half-Heusler HfIrSb was studied in hybrid DFT (HSE06), where its calculated band gap equals 1.69 eV.